{"compound": "monoclinic AgIr2Mg8", "space_group": "C2/m, #12", "method": "r2SCAN meta-GGA", "mean Bader basin volume (Mg) [Å³]": 7.1, "mean Bader basin volume (Ir) [Å³]": 49.4, "mean Bader basin volume (Ag) [Å³]": 45.2}
{"compound": "CeAc2CrO6", "space_group": "Fm-3m", "method": "r2SCAN+U", "mean Bader basin volume (Ce) [Å³]": 15.2, "mean Bader basin volume (Cr) [Å³]": 7.1, "mean Bader basin volume (Ac) [Å³]": 22.9, "mean Bader basin volume (O) [Å³]": 13.3}